Task: estimate the DFT-LDA result for tetragonal Cr4IrRh3 [I4/mmm] (remark: doubtful: the cell and its end members may not have kept one structure).
Answer: CrRh–CrIr mixing energy (P4/mmm endmembers as reference) -4.046 meV per atom